Computed values

Crystal & Theory & Remark & Δ$_r$E for separately adsorbed species [eV] \\
\hline
C2 dissociation (C2* → 2 C*) over Ru(0001) & r2SCAN+rVV10//rev-vdW-DF2 & not checked against measurements & -0.87 \\